A substitutional La impurity at the Ga site in GaN (charge state q = 0) was studied in PBEsol (remark: from a small supercell, whose images affect the defect strongly), where its La–N distance to the 3 nearest N neighbors equals 2.26 Å, its La–N bond-stretching stiffness for each of the 3 N atoms closest to La equals 9.2 eV/Å², its separation between lanthanum and its 4th closest neighboring nitrogen atom equals 2.30 Å and its spring constant along the line from lanthanum to the 4th closest nitrogen atom equals 7.8 eV/Å².